Computed values

| formula | case | method | remark | shortest bond from adsorbate W to surface Ir [Å] |
|---|---|---|---|---|
| WCl6/Ir(111), clean surface | associative (non-dissociative) adsorption at 0.98 nm⁻² | rev-vdW-DF2 | at best metastable, as a reacted form is lower in r2SCAN+rVV10 | 2.35 |